DFT results

Ir3Li (Imm2) was studied in r²SCAN (remark: not checked against measurements), where its (ħω_p,a)² equals 61.5 eV², its (ħω_p,b)² equals 23.3 eV² and its ħ²ω_p² (Drude, E ∥ c) equals 32.7 eV². Within GGA-PBEsol, YCoGe2 (Cmcm) (remark: not checked against measurements) is found to have a (ħω_p,a)² of 24.2 eV², a (ħω_p,b)² of 7.73 eV² and a ħ²ω_p² (Drude, E ∥ c) of 31.2 eV².